We ran PBE0 on Se incorporated on the Te sublattice (Se_Te) in monoclinic Hg1 Mg1 Te2 (space group #15) (site fraction 1/16) and found that its computed widest gap near the Fermi level is 2.775 eV and its computed gap between filled and empty levels is 2.775 eV.
We ran r2SCAN meta-GGA on hexagonal C1 Ca1 F1 O3 Rb1(11-20) (space group #187) (film thickness 10.2 Å) and found that its electron affinity is 1.1 eV.
We ran optPBE-vdW on a neutral Ta-on-Zr antisite (site 2 of 2) in Zr3Ta5C8 (space group C2/m) (48-atom cell) and found that its density of states within about 0.4 eV of the Fermi level is 0.288 states/eV per atom.
When Al incorporated on the Si sublattice (Al_Si) in orthorhombic C1 Ge8 Si1 (space group #44) (site fraction 1/5) is calculated with DFT (PBEsol), the substitution energy is 0.3 eV.
We ran DFT (PBEsol) on monoclinic Fe5 Mn1 Ni6(100) (space group #12) (film thickness 12.2 Å) and found that its surface energy is 2.6 J/m².
We ran PET-OMat-S (machine-learned potential) on triclinic As1 Ge1 Sb3 Sn1 Zn2 (space group #1) and found that its volume is 30 Å³ per atom.
When tetragonal N4 Ti4 V1(001) (space group #87) (film thickness 4.2 Å) is calculated with DFT-LDA, the computed band gap is 0.0 eV.
We ran GW (G₀W₀@r²SCAN) on a neutral Te-site vacancy (V_Te) (site 5 of 6) in monoclinic Cd8 S1 Se1 Te6 (space group #8) (32 atoms per supercell) and found that its computed widest gap near the Fermi level is 1.332 eV and its computed gap between filled and empty levels is 1.332 eV.